Simulation summary

Formula & Space group & System & Theory & Remark & Result \\
\hline
Sn2Si5 & R3m, No. 160 & neutral Si-on-Sn antisite (SiSn) (site 1 of 4), 42-atom supercell & r²SCAN & - & density of states within about 0.4 eV of the Fermi level 0.040 states/eV per atom \\
SnSi3 & Pmma, No. 51 & Ga at the Sn position (GaSn), 25% Ga-doped & r²SCAN & - & density of states within about 0.4 eV of the Fermi level 0.061 states/eV per atom \\
W3TaS7Se & P3m1 & - & r²SCAN & - & density of states within about 0.4 eV of the Fermi level 0.173 states/eV per atom \\
Ti7CN6 & R-3m, No. 166 & O at the N position (ON) (site 2 of 3), 5.56% O-doped & DFT-LDA & - & density of states within about 0.4 eV of the Fermi level 0.379 states/eV per atom \\
GaVTe4 & P2/m, No. 10 & - & r²SCAN & - & density of states within about 0.4 eV of the Fermi level 0.451 states/eV per atom; largest spin moment on one atom 1.662 μB \\
cubic tin monophosphide & - & - & r²SCAN & - & density of states within about 0.4 eV of the Fermi level 0.314 states/eV per atom \\
Li2AgIn2 & R3m, No. 160 & neutral Li-on-Ag antisite (LiAg), 35-atom supercell & r²SCAN & - & density of states within about 0.4 eV of the Fermi level 0.200 states/eV per atom \\
cubic Laves phase ZrNi2 & - & neutral Zr vacancy (VZr), 24-atom supercell & GGA-PBE & - & density of states within about 0.4 eV of the Fermi level 0.922 states/eV per atom \\
CuAl3 & P4/mmm, No. 123 & In at the Al position (InAl) (next to 12 Al), on 1 of 24 sublattice sites & r2SCAN+SOC & - & density of states within about 0.4 eV of the Fermi level 0.323 states/eV per atom \\
Bi2Te & P-3m1, No. 164 & Sb at the Bi position (SbBi) (site 3 of 4), on 1 of 24 sublattice sites & GGA-PBE & doubtful & density of states within about 0.4 eV of the Fermi level 0.520 states/eV per atom \\
BaGe5 & Imma, No. 74 & As at the Ge position (AsGe) (site 1 of 3), 10% As-doped & rev-vdW-DF2 & - & density of states within about 0.4 eV of the Fermi level 0.333 states/eV per atom \\
Hf2AuCuSi4 & P-4m2 & - & GGA-PBEsol & doubtful & density of states within about 0.4 eV of the Fermi level 0.355 states/eV per atom \\
CdSnS3 & R32 & Sb substituting for Sn, 1 in 6 & GGA-PBEsol & - & density of states within about 0.4 eV of the Fermi level 0.103 states/eV per atom \\
Li2AgP & P63/mmc, No. 194 & - & GGA-PBE & - & density of states within about 0.4 eV of the Fermi level 0.074 states/eV per atom \\
Cu3Se2 & P-421m, No. 113 & - & RPBE & doubtful: the average over energy may be far from the value at the Fermi level itself, and can even change the other way & density of states within about 0.4 eV of the Fermi level 0.556 states/eV per atom \\
Si3CSn2 & Imm2, No. 44 & - & GGA-PBEsol & - & density of states within about 0.4 eV of the Fermi level 0.185 states/eV per atom \\
ZrMoS4 & Pmma, No. 51 & neutral S vacancy (VS) (next to 1 Mo and 2 Zr), 24-atom supercell & DFT-LDA & - & density of states within about 0.4 eV of the Fermi level 0.503 states/eV per atom \\
ZrTiMoSi6 & P2, No. 3 & Na at the Zr position (NaZr), on 1 of 4 sublattice sites & GGA-PBEsol & - & density of states within about 0.4 eV of the Fermi level 0.343 states/eV per atom \\
ZrTi3Si4 & Pm, No. 6 & - & DFT-LDA & - & density of states within about 0.4 eV of the Fermi level 0.413 states/eV per atom \\
LaRu3Si2 & P6/mmm, No. 191 & - & GGA-PBEsol & doubtful: the average over energy may be far from the value at the Fermi level itself, and can even change the other way & density of states within about 0.4 eV of the Fermi level 0.845 states/eV per atom \\
YIr2Si2 & I4/mmm & neutral Si-on-Ir antisite, 25-atom cell & DFT-LDA & - & density of states within about 0.4 eV of the Fermi level 0.348 states/eV per atom \\
In4N2PSb & P1, No. 1 & - & r²SCAN & - & density of states within about 0.4 eV of the Fermi level 0.174 states/eV per atom \\
Y4In3Cu & Im-3m, No. 229 & - & DFT-LDA & - & density of states within about 0.4 eV of the Fermi level 0.729 states/eV per atom; energy of mixing from YCu and YIn in the Pm-3m structure 43.01 meV/atom \\
BiRuO3 & R3c, No. 161 & - & GGA-PBE & doubtful & density of states within about 0.4 eV of the Fermi level 0.570 states/eV per atom \\